First-principles data

Tc on Si's site in 4H-SiC (P63mc) (4H polytype, charge 0, spin 1/2, on the quasi-cubic site of Si, about C1 symmetry, nucleus: Tc with 4 C at 1.97 to 2.04 Å, part of the defect and with the most spin) was studied in DD-PBE0 on HSE06 geometries (remark: transition-metal guests' couplings missed their lab check; the orbital term is left out, and may be large), where its isotropic hyperfine coupling constant a_iso of ⁹⁹Tc equals -223 MHz and its technetium-99 anisotropic hyperfine coupling b (A∥ = a + 2b) equals 105 MHz.

Tc substituting for Si in β-Si3N4 (charge 0, spin 1/2, about Cs symmetry, nucleus: Tc with 4 N at 1.87 to 2.02 Å, part of the defect and with the most spin) was studied in DD-PBE0 on HSE06 geometries (remark: transition-metal guests' couplings missed their lab check; the orbital term is left out, and may be large), where its isotropic hyperfine coupling constant a_iso of ⁹⁹Tc equals -325 MHz and its technetium-99 anisotropic hyperfine coupling b (A∥ = a + 2b) equals -127 MHz.